r2SCAN-D4/SMD//B3LYP-D4 gives the aqueous-phase reaction between CH₃C(O)OOH and SiH₂(OH)(GeH₃) forming CH₃COOH and SiH₂(OH)(OGeH₃) (undissociated molecules at 1 mol/L in pure water, no explicit solvent) (remark: checked against only a few measurements) a Gibbs free energy change for the reaction at 25 °C of -445.0 kJ/mol.
DLPNO-CCSD(T)/CBS//B3LYP-D4 plus ωB97M-V/SMD solvation predicts that the aqueous-phase reaction of Al(OH)₂(OAl(OH)₂(H₂O))(H₂O) with HBr to give AlBr(OH)₂(H₂O) and Al(OH)₃(H₂O) (undissociated molecules at 1 mol/L in pure water, no explicit solvent) (remark: checked against only a few measurements) has a Gibbs free energy change for the reaction at 25 °C of -2.3 kJ/mol.
ωB97M-V/SMD//B3LYP-D4 predicts that the aqueous reaction HOCl + SiH(SiH3)3 → HCl + SiH(SiH3)2(OSiH3) (undissociated molecules at 1 mol/L in pure water, no explicit solvent) (remark: checked against only a few measurements) has a Gibbs free energy change for the reaction at 25 °C of -393.1 kJ/mol and a ΔE_rxn (electronic) of -397.0 kJ/mol.
LC-ωPBE-D3(BJ)/SMD//B3LYP-D4 predicts that the aqueous-phase reaction between HF and SiF(NH₂)₂(NHSiH₃) forming SiH₃(NH₂) and SiF₂(NH₂)₂ (undissociated molecules at 1 mol/L in pure water, no explicit solvent) (remark: checked against only a few measurements; the continuum hydrates HF too weakly) has a Gibbs free energy change for the reaction at 25 °C of -72.2 kJ/mol.
DLPNO-CCSD(T)/CBS//B3LYP-D4 plus ωB97M-V/SMD solvation predicts that the aqueous reaction H2O + Si(OH)3(OGe(OH)3) → Si(OH)4 + Ge(OH)4 (undissociated molecules at 1 mol/L in pure water, no explicit solvent) (remark: checked against only a few measurements) has a Gibbs free energy change for the reaction at 25 °C of -4.2 kJ/mol.
ωB97M-V/SMD//B3LYP-D4 gives the aqueous reaction Si(NH2)(NHSiH3)3 + H2O → SiH3(NH2) + Si(OH)(NH2)(NHSiH3)2 (undissociated molecules at 1 mol/L in pure water, no explicit solvent) (remark: checked against only a few measurements) a Gibbs free energy change for the reaction at 25 °C of -39.2 kJ/mol and a ΔE_rxn (electronic) of -21.9 kJ/mol.
r2SCAN-D4/SMD//B3LYP-D4 gives the aqueous reaction H2O2 + Zn(OH)(OIn(OH)2(H2O))(H2O)2 → Zn(OH)(OOH)(H2O)2 + In(OH)3(H2O) (undissociated molecules at 1 mol/L in pure water, no explicit solvent) (remark: checked against only a few measurements) a Gibbs free energy change for the reaction at 25 °C of 65.6 kJ/mol.
ωB97M-V/C-PCM//B3LYP-D4 gives the aqueous-phase reaction between H₂O and Si(OH)₃(GeH₃) forming Si(OH)₄ and GeH₄ (undissociated molecules at 1 mol/L in pure water, no explicit solvent) (remark: checked against only a few measurements) a Gibbs free energy change for the reaction at 25 °C of -115.7 kJ/mol.
LC-ωPBE-D3(BJ)/SMD//B3LYP-D4 gives the solution reaction H₂O₂ + Ti(OH)₃(NHTi(OH)₃) → Ti(OH)₃(OOH) + Ti(OH)₃(NH₂) (solvent: water) (undissociated molecules at 1 mol/L in pure water, no explicit solvent) (remark: checked against only a few measurements) a Gibbs free energy change for the reaction at 25 °C of -71.2 kJ/mol.
ωB97M-V/SMD//B3LYP-D4 predicts that the aqueous-phase reaction between H₂O₂ and GeH(OH)(GeH₃)₂ forming H₂O and GeH(OOH)(GeH₃)₂ (undissociated molecules at 1 mol/L in pure water, no explicit solvent) (remark: checked against only a few measurements) has a Gibbs free energy change for the reaction at 25 °C of 4.1 kJ/mol and a ΔE_rxn (electronic) of -8.0 kJ/mol.
LC-ωPBE-D3(BJ)/SMD//B3LYP-D4 gives the aqueous-phase reaction between H₂O₂ and SiF₂(OH)(OSiH₃) forming SiF₂(OH)(OOH) and SiH₃(OH) (undissociated molecules at 1 mol/L in pure water, no explicit solvent) (remark: checked against only a few measurements) a Gibbs free energy change for the reaction at 25 °C of 41.5 kJ/mol.
LC-ωPBE-D3(BJ)/SMD//B3LYP-D4 predicts that the solution reaction HCl + Ti(OH)₃(OSi(OH)₃) → Si(OH)₄ + TiCl(OH)₃ (solvent: water) (undissociated molecules at 1 mol/L in pure water, no explicit solvent) (remark: checked against only a few measurements) has a Gibbs free energy change for the reaction at 25 °C of -28.0 kJ/mol.
r2SCAN-D4/SMD//B3LYP-D4 predicts that the aqueous reaction HF + Si(OH)3(OHfF3) → Si(OH)4 + HfF4 (undissociated molecules at 1 mol/L in pure water, no explicit solvent) (remark: checked against only a few measurements; the continuum hydrates HF too weakly) has a Gibbs free energy change for the reaction at 25 °C of -41.2 kJ/mol.
r2SCAN-D4/SMD//B3LYP-D4 gives the aqueous-phase reaction between Si(OH)₃(CH₃) and NH₂OH forming CH₄ and Si(OH)₃(ONH₂) (undissociated molecules at 1 mol/L in pure water, no explicit solvent) (remark: checked against only a few measurements) a Gibbs free energy change for the reaction at 25 °C of -89.8 kJ/mol.
ωB97M-V/C-PCM//B3LYP-D4 gives the aqueous-phase reaction between HF and SiHF₃ forming SiF₄ and H₂ (undissociated molecules at 1 mol/L in pure water, no explicit solvent) (remark: checked against only a few measurements) a Gibbs free energy change for the reaction at 25 °C of -102.1 kJ/mol.
ωB97M-V/C-PCM//B3LYP-D4 gives the aqueous reaction SiH3F + H2O → HF + SiH3(OH) (undissociated molecules at 1 mol/L in pure water, no explicit solvent) (remark: checked against only a few measurements) a Gibbs free energy change for the reaction at 25 °C of 29.6 kJ/mol.
ωB97M-V/SMD//B3LYP-D4 gives the aqueous-phase reaction between CH₃C(O)OOH and GeHF₃ forming CH₃COOH and GeF₃(OH) (undissociated molecules at 1 mol/L in pure water, no explicit solvent) (remark: checked against only a few measurements) a Gibbs free energy change for the reaction at 25 °C of -352.1 kJ/mol and a ΔE_rxn (electronic) of -359.7 kJ/mol.
PBE0-D3(BJ)/SMD//B3LYP-D4 gives the step SiF₃(CH(SiH₃)₂) + H₂O → SiF₃(OH) + SiH₃(CH₂SiH₃) in aqueous medium (undissociated molecules at 1 mol/L in pure water, no explicit solvent) (remark: checked against only a few measurements) a Gibbs free energy change for the reaction at 25 °C of -77.7 kJ/mol.
PBE0-D3(BJ)/SMD//B3LYP-D4 gives the aqueous reaction HF + Ge(OH)(GeH3)3 → H2O + GeF(GeH3)3 (undissociated molecules at 1 mol/L in pure water, no explicit solvent) (remark: checked against only a few measurements; the continuum hydrates HF too weakly) a Gibbs free energy change for the reaction at 25 °C of -30.2 kJ/mol.
LC-ωPBE-D3(BJ)/SMD//B3LYP-D4 predicts that the aqueous-phase reaction between H₂O₂ and SiH₂(OH)(SbH₂) forming H₂O and SiH₂(OH)(OSbH₂) (undissociated molecules at 1 mol/L in pure water, no explicit solvent) (remark: checked against only a few measurements) has a Gibbs free energy change for the reaction at 25 °C of -417.1 kJ/mol.
r2SCAN-D4/SMD//B3LYP-D4 predicts that the solution reaction NH₃ + Hf(OH)₃(OHf(OH)₃) → Hf(OH)₃(NH₂) + Hf(OH)₄ (solvent: water) (undissociated molecules at 1 mol/L in pure water, no explicit solvent) (remark: checked against only a few measurements) has a Gibbs free energy change for the reaction at 25 °C of 82.3 kJ/mol.
r2SCAN-D4/SMD//B3LYP-D4 gives the aqueous reaction H2O2 + Si(SiH3)4 → H2O + Si(SiH3)3(OSiH3) (undissociated molecules at 1 mol/L in pure water, no explicit solvent) (remark: checked against only a few measurements) a Gibbs free energy change for the reaction at 25 °C of -451.6 kJ/mol.
LC-ωPBE-D3(BJ)/SMD//B3LYP-D4 predicts that the aqueous-phase reaction between H₂O and SiH₂(GeH₃)₂ forming SiH(OH)(GeH₃)₂ and H₂ (undissociated molecules at 1 mol/L in pure water, no explicit solvent) (remark: checked against only a few measurements) has a Gibbs free energy change for the reaction at 25 °C of -40.0 kJ/mol.
r2SCAN-D4/SMD//B3LYP-D4 predicts that the aqueous reaction H2O2 + Si(OH)3(SiH2OH) → H2O + Si(OH)3(OSiH2OH) (undissociated molecules at 1 mol/L in pure water, no explicit solvent) (remark: checked against only a few measurements) has a Gibbs free energy change for the reaction at 25 °C of -573.9 kJ/mol.
DLPNO-CCSD(T)/CBS//B3LYP-D4 plus ωB97M-V/SMD solvation predicts that the aqueous reaction Si(NH2)3(NHSi(OH)3) + H2O → Si(OH)(NH2)3 + Si(OH)3(NH2) (undissociated molecules at 1 mol/L in pure water, no explicit solvent) (remark: checked against only a few measurements) has a Gibbs free energy change for the reaction at 25 °C of -38.3 kJ/mol.
ωB97M-V/SMD//B3LYP-D4 gives the aqueous reaction HF + Ge(OH)3(OGeF2(OH)) → GeF3(OH) + Ge(OH)4 (undissociated molecules at 1 mol/L in pure water, no explicit solvent) (remark: checked against only a few measurements; the continuum hydrates HF too weakly) a Gibbs free energy change for the reaction at 25 °C of -12.0 kJ/mol and a ΔE_rxn (electronic) of -1.8 kJ/mol.
r2SCAN-D4/SMD//B3LYP-D4 gives the aqueous reaction Si(OCH3)3(CH2OC(O)(C(CH3)(=CH2))) + H2O → Si(OH)(OCH3)2(CH2OC(O)(C(CH3)(=CH2))) + CH3OH (undissociated molecules at 1 mol/L in pure water, no explicit solvent) (remark: checked against only a few measurements) a Gibbs free energy change for the reaction at 25 °C of -14.8 kJ/mol.
LC-ωPBE-D3(BJ)/SMD//B3LYP-D4 predicts that the solution reaction H₂O + Si(OH)₃(OSiF(OH)₂) → SiF(OH)₃ + Si(OH)₄ (solvent: water) (undissociated molecules at 1 mol/L in pure water, no explicit solvent) (remark: checked against only a few measurements) has a Gibbs free energy change for the reaction at 25 °C of 3.6 kJ/mol.
ωB97M-V/SMD//B3LYP-D4 predicts that the aqueous-phase reaction between H₂O and GeH(OH)₂(SiH₃) forming GeH(OH)₃ and SiH₄ (undissociated molecules at 1 mol/L in pure water, no explicit solvent) (remark: checked against only a few measurements) has a Gibbs free energy change for the reaction at 25 °C of -41.2 kJ/mol and a ΔE_rxn (electronic) of -25.4 kJ/mol.
PBE0-D3(BJ)/SMD//B3LYP-D4 gives the solution reaction NH₂OH + Si(OH)₃(OSiF(OH)₂) → SiF(OH)₂(ONH₂) + Si(OH)₄ (solvent: water) (undissociated molecules at 1 mol/L in pure water, no explicit solvent) (remark: checked against only a few measurements) a Gibbs free energy change for the reaction at 25 °C of 19.2 kJ/mol.
PBE0-D3(BJ)/SMD//B3LYP-D4 gives the aqueous-phase reaction between CH₃C(O)OOH and GeH(OH)₃ forming CH₃COOH and Ge(OH)₄ (undissociated molecules at 1 mol/L in pure water, no explicit solvent) (remark: checked against only a few measurements) a Gibbs free energy change for the reaction at 25 °C of -369.6 kJ/mol.
ωB97M-V/C-PCM//B3LYP-D4 gives the aqueous-phase reaction between HF and SiH₂(OH)(SiH₂PH₂) forming SiH₂F(OH) and SiH₃(PH₂) (undissociated molecules at 1 mol/L in pure water, no explicit solvent) (remark: checked against only a few measurements) a Gibbs free energy change for the reaction at 25 °C of -152.2 kJ/mol.